First-principles data

Q: What does HSE06 on r²SCAN geometries give for a hydroxyl's H at interstitial H (charge +1) in In-Ga-O in the amorphous phase (In:Ga at. ratio 3:1) (remark: such values missed their lab check, which had only other elements; a learned potential made the glass; some sites aren't minima in HSE06; some sites include a lasting rearrangement of the glass)?
A: The magnitude of the ²H NQCC C_Q, 33-site average is 0.239 MHz, the magnitude of the ²H NQCC C_Q, lowest of 33 sites is 0.141 MHz, the max. absolute ²H QCC (C_Q, 33 sites) is 0.289 MHz, the spread (1 s.d.) in the absolute value of the nuclear quadrupole coupling constant C_Q of ²H among 33 sites is 0.040 MHz, the average absolute value of C_Q(²H) across the 9 O–H sites whose O has 2 In and 1 Ga bonded neighbors is 0.232 MHz and the ²H NQCC magnitude abs(C_Q), averaged over the 17 sites where its O is bonded to 3 In is 0.235 MHz.

Q: What does transition-state theory on HSE06-D3(BJ) on r²SCAN+rVV10 geometries give for a single Br atom on free-standing single-layer 1H-MoS₂ with a monovacancy in the upper S plane (remark: not checked against measurements; bonds of the sheet break open; the atom probably desorbs more easily than it passes; rough, by a factor of ten or more; no tunnelling)?
A: The decadic log of the permeation rate constant (s⁻¹) from the landing site, approach from above, 25 °C is -125.6 and the decadic log of the permeation rate constant (s⁻¹) from the landing site, approach from above, 400 °C is -48.8.

Task: estimate the ωB97M-V/C-PCM//B3LYP-D4 result for the aqueous cleavage of the Ge-Ge bond of GeH(GeH3)2-GeH3 (a cluster model of germanium) by HF2⁻ with NH4⁺ (3 further explicit waters, etchant at 1 mol/L, its parts already together, direct path with no adduct) (remark: this method missed its lab check; no saddle was found, so a constrained structure stands in for it).
Answer: G(TS1) − G(separated reactants) for Ge-F formation and Ge-Ge cleavage at 25 °C 169.3 kJ mol⁻¹

Q: What does RPBE give for an isolated Zn adatom at the A step of stepped Co(0001) (square microfacet)?
A: The closest Co contact distance at the base of the step is 2.54 Å, the Bader charge at the foot of the step is 0.13 e and the absolute value of the Hirshfeld magnetic moment at the step's foot is 0.08 Bohr magnetons.

Q: What does r²SCAN+rVV10 give for the etch step (*C)2(*CH)CH + CH3(g) → (*C)2(*CH)C• + CH4(g) (CH3• taking H) on C(100)-(2×1) diamond surface bearing two H per surface dimer, one on each atom (1.01 nm² cell) (remark: charges from the smooth valence density)?
A: The Bader charge QB (reacting H, TS) is 0.14 e.

Q: What does RPBE//r²SCAN+rVV10 give for initially bare Si(100), with buckled dimers (p(2×2)), after adsorbing 5.1 I per nm² (1.18 nm² cell) (remark: r2SCAN+rVV10 missed its lab check on level shifts)?
A: The vacuum level offset between the modified and unmodified surfaces (modified minus unmodified), referenced to the bulk-like region of the slab is 0.12 eV.

Q: What does ωB97X-D3(BJ) give for gas-phase protolytic ligand exchange between RuF₅ and (CH₃)₂NNH₂ forming Ru(CH₃N(CH₃)NH)F₄ and HF?
A: The ΔS‡(298 K, 1 bar), quartet surface, from separated reactants is -164.0 J/(mol K) and the zero-point energy correction to the enthalpy of activation relative to separated reactants, quartet pathway is -7.8 kJ mol⁻¹.

Q: What does RPBE give for a single Ta adatom on Pt(111) with both in-plane lattice constants reduced by 3% (remark: not checked against measurements)?
A: The hopping diffusion barrier E_hop along the lowest-barrier direction is 0.081 eV.

Task: estimate the CCSD(T)//ωB97X-D3(BJ) result for gaseous TiF4(CO) (name: carbonyltetrafluorotitanium) (remark: not checked against measurements; DFT may falsely share the charge between the ion's pieces).
Answer: first adiabatic ionization energy (cation fragmented but still loosely held together) 12.45 eV

Task: estimate the DD-r²SCAN result for the Ti-vacancy pair (Ti(In)–Vac(In)) in bixbyite In₂O₃ (on the In site with 6 O neighbours at a mean 2.18 Å and the In site with 6 O neighbours at a mean 2.19 Å, net spin 1 μB at charge +1 and 0 μB at charge 0) (remark: one charge is never the lowest (negative U); the host also self-traps holes; such values missed their lab check).
Answer: emission linewidth at 0 K for hole capture by the 0 charge state 0.52 eV

Q: What does rev-vdW-DF2 give for an ordered monolayer of the amine C6H7N (R-NH2 → RNH2*, R = phenyl) on bare hexagonal La2O3(0001) (2.99 molecules per nm², 2 per cell) (remark: this kind of calculation missed its lab check)?
A: The monolayer thickness (top atom of the uncoated surface to top atom of the molecules, excluding H) is 4.4 Å.

Q: What does DFT-PBEsol give for randomly placed Si atoms on Zr sites in ZrSi2 (space group Cmcm) (11.8 per 100 lattice sites, or 35% of the Zr sites) (remark: the lattice partly rebuilt itself on relaxing; not fully relaxed)?
A: The closest Zr···Zr contact is 3.36 Å, the minimum Zr–Si nearest-neighbor distance is 2.62 Å and the closest Si···Si contact is 2.27 Å.